{"formula": "NiMn3Fe12", "sg": "Pm-3m, no. 221", "xc": "PBEsol", "total magnetic moment per atom [Bohr magnetons per atom]": 1.82}
{"formula": "Ga2AgCuS3Te", "sg": "Cm, no. 8", "xc": "HSE06", "ρ [g/cc]": 4.999, "nearest-neighbor distance averaged over all atoms [Å]": 2.381, "cell length b [Å]": 7.923, "lattice parameter c [Å]": 6.957, "angle between the a and c axes of the conventional cell [degrees]": 122.5}
{"formula": "SNF3", "sg": "Pnma", "case": "at 4 GPa", "xc": "HSE06+D3", "a-axis length [Å]": 6.756, "cell length b [Å]": 5.701, "ρ [g/cc]": 2.754, "nearest-neighbor distance averaged over all atoms [Å]": 1.479, "distance from nitrogen to the closest atom in its first coordination shell [Å]": 1.398, "maximum first-shell N–neighbour separation r_max [Å]": 1.398}
{"formula": "HfAg2Rb2Te4", "sg": "C2/m, no. 12", "xc": "r2SCAN", "a-axis length [Å]": 16.44, "cell length b [Å]": 4.367, "lattice parameter c [Å]": 8.601, "ρ [g/cc]": 6.170, "nearest-neighbor distance averaged over all atoms [Å]": 3.026, "angle between the a and c axes of the conventional cell [degrees]": 110.3}